Computed values

Within PBE, NaVF6 (Fm-3m) is found to have a density ρ of 2.20 g cm⁻³, an energy above the convex hull of competing phases of -108 meV/atom and a cohesive energy of 4.51 eV atom⁻¹.

Within HSE06, BaMgAsF (P4/nmm) is found to have a computed direct band gap of 2.20 eV and a density ρ of 4.56 g cm⁻³.